First-principles data

r2SCAN on r2SCAN+rVV10 geometries predicts that a surface Co atom (bonded to 7 Si, and to C of the adsorbate; 0.4 Å below the adsorbate-free surface's top heavy atom) beside reacted EtCOOH (split into C3H5O (on Co and Si) and OH (on Si)) on (111)-oriented CoSi$_2$ with a bare surface ending in the atomic planes Si, Co, Si (coverage 0.91 × 10¹⁴ cm⁻²) (remark: other products may be lower) has a Bader charge of Co (ground state) of -0.82 e and a Bader charge of Co (with the core hole, counting its charge) of -0.62 e.